Calculated properties

AlGe2TaO6 (space group Fm-3m) | DFT-LDA | lattice constant a 7.585 Å | density 6.836 g/cm³ | mean distance to the nearest neighbour 2.026 Å | shortest distance from Ge to its first shell of neighbours 2.682 Å | longest distance from Ge to its first shell of neighbours 2.682 Å
KTlTeCl6 (space group P42/mmc) | DFT-LDA | lattice constant a 6.904 Å | lattice constant c 9.769 Å | density 4.164 g/cm³ | mean distance to the nearest neighbour 2.725 Å | shortest distance from K to its first shell of neighbours 3.453 Å | longest distance from K to its first shell of neighbours 3.453 Å
HfVPtTe6 (space group P3m1) | PBE+D3(BJ) | lattice constant a 3.902 Å | lattice constant c 17.75 Å | density 8.440 g/cm³ | mean distance to the nearest neighbour 2.756 Å | shortest distance from Pt to its first shell of neighbours 2.666 Å | longest distance from Pt to its first shell of neighbours 2.670 Å
Ba2TiSnO6 (space group Pmm2), uniaxially strained by +0.5% along [001] | DFT (PBE) | lattice constant a 4.097 Å | lattice constant b 8.144 Å | lattice constant c 4.200 Å | density 6.366 g/cm³ | mean distance to the nearest neighbour 2.153 Å | shortest distance from O to its first shell of neighbours 1.822 Å